First-principles data

formula  symmetry  system  theory  remark  result
Sc2C (discandium carbide)  #164  (11-20) facet, thickness t = 6.6 Å  r2SCAN  -  work function φ 2.98 eV
MgTl2CoF6  #225  -  HSE06  -  largest atomic spin magnetic moment 2.793 Bohr magnetons
TiFe2In  #123  (110) facet, thickness t = 4.2 Å  CHGNet 0.3.0 (machine-learned potential)  -  E_surf 0.90 J m⁻²
Mg8Bi  #139  neutral bismuth vacancy (V(Bi)), 72-atom cell, Mg-rich growth conditions  PET-OMat-S (machine-learned potential)  -  formation energy 0.99 eV
Cd4Sn5GeO16  P-1  neutral O vacancy (site 7 of 8), 26-atom cell, from the pure elements  HSE06  -  formation energy 4.37 eV
Al4Zr2C5  #166  gold dopant on an aluminum site (Au(Al)) (site 1 of 2), 1 out of 12  r2SCAN  -  substitution energy 5.53 eV
Hf2Nb2Se3STe4  P1  -  MACE-MPA-0 (machine-learned potential)  doubtful: it includes the strain energy of another functional's geometry  formation energy referenced to the Cm phases of HfNbSe2Te2 and HfNbS2Te2 1.541 meV/atom
SrSn2Te3  P-3m1  -  HSE06  -  theoretical min. direct gap 1.057 eV
HfZrCuSi4  #63  -  HSE06  doubtful: it includes the strain energy of another functional's geometry  ΔEf -0.58 eV/atom
TiTaCo2Al4  #99  -  PBEsol  -  near-Fermi-level density of states (DOS, window half-width ≈ 0.4 eV) 0.696 states/eV per atom; Voigt–Reuss–Hill shear modulus 80.02 GPa; aggregate Young's modulus Y (VRH) 201.7 GPa; elastic constant C11 225.2 GPa; elastic constant C12 117.1 GPa; elastic constant C13 88.90 GPa
Sn3Ge4C  #156  (11-20) facet, thickness t = 10.1 Å  PBEsol  -  theoretical energy band gap 0.00 eV
PtTiNb2S8  #156  tungsten dopant on a niobium site (W(Nb)) (site 2 of 2), 1 out of 8  r2SCAN+D3(BJ)  -  unit cell dimension a 3.416 angstrom; unit-cell edge length c 22.80 angstrom; ⟨dNN⟩ (dopant site, 6-fold coordination) 2.441 angstrom; volumetric strain based on volume per atom -0.437 %